Computed values

According to r2SCAN+D3(BJ), a neutral S vacancy in HfPt4S2Se8 in P-3m1, no. 164 (cell size N_atoms = 45) has an average outward displacement of the defect's nearest neighbors of 0.035 angstrom and a largest displacement of a host atom of 0.131 angstrom.

According to GGA-PBEsol, Ir3Rh3Pt2Al8 in Fmm2, no. 42 has a D(E) averaged from about 0.4 eV below to about 0.4 eV above E_F of 0.267 states/eV per atom, a highest Gamma-point phonon wavenumber of the calculated cell of 342.8 cm⁻¹ and an enthalpy of mixing ΔH_mix from the Pmmm end members Rh3PtAl4 and Ir3PtAl4 of 1.205 meV per atom.

At the MS-B86bl level, A15 Nb3Si in Pm-3n, no. 223 shows a D(E) averaged from about 0.4 eV below to about 0.4 eV above E_F of 1.067 states/eV per atom.

According to r2SCAN+SOC, Sr incorporated on the La sublattice in LaCo4B4 in P42/n, no. 86 (substitution level 1/4) (remark: doubtful: it includes the strain energy of another functional's geometry) has a substitution energy E_sub of 1.00 eV.

At the GGA-PBEsol level, a thin film exposing the (100) face of Au3CuIn (around 8 Å in thickness, indices relative to the ordered structure's axes, outermost In exchanged for Sn) shows a work function Φ of 4.70 eV.

According to MS2, a neutral Al vacancy (site 2 of 2) in ScIn2Al2N5 in Cm, no. 8 (30-atom supercell, referenced to the pure elements) (remark: doubtful: it includes the strain energy of another functional's geometry) has a formation energy E_f of 7.09 eV.

At the MS1 level, the neutral Se self-interstitial in Sn2Pt3S2Se8 in P3m1, no. 156 (45-atom supercell, referenced to the pure elements) (remark: doubtful: it includes the strain energy of another functional's geometry) shows a formation energy E_f of 1.86 eV.

At the GGA-PBEsol level, a neutral I vacancy (site 1 of 4) in Rb2FeI4 in P21, no. 4 (cell size N_atoms = 28) shows a net spin magnetisation per cell of 15 μ_B and a highest spin magnetic moment among all atomic sites of 3.205 μ_B.

According to HISS, the (100) surface of LaPdZn2Si in Imm2 (8.5 Å film) has a D(E) averaged from about 0.2 eV below to about 0.2 eV above E_F of 0.341 states/eV per atom.

At the GGA-PBEsol level, W incorporated on the Ti sublattice in TiMn3Ir2Al2 in P-4m2, no. 115 (substitution level 1/4) (remark: doubtful) shows a substitution energy E_sub of 1.36 eV.

At the LDA level, a (101) film of TaAs2 (about 10 Å thick, with Si for the outermost As) shows a work function Φ of 4.93 eV.

At the PET-OMAD-S (machine-learned potential) level, Nb4GeC2Sb(11-20) surface in P-6m2, no. 187 (film thickness 4.9 Å) shows a surface energy σ of 2.17 J/m².

According to PET-MAD-S 1.6 (machine-learned potential), Hf2NbGa(110) surface in P4/mmm, no. 123 (film thickness 9.7 Å) has a surface energy σ of 1.95 J/m².

At the r²SCAN level, As incorporated on the S sublattice in PtRh2S4 in I41/amd, no. 141 (substitution level 1/16) shows a lattice parameter a of 7.003 angstrom, a c-axis length of 9.867 angstrom, an average of the 4 shortest interatomic distances from the doping site of 2.418 angstrom and a change in average atomic volume of 0.897 %.

According to HISS, KAuS3(001) surface in C2/c, no. 15 (film thickness 10.3 Å) (remark: doubtful: it includes the strain energy of another functional's geometry) has a surface energy σ of 0.07 J/m².

According to r²SCAN, a thin film exposing the (110) face of La3AuZn2 (~8 Å thick) has a work function Φ of 3.09 eV.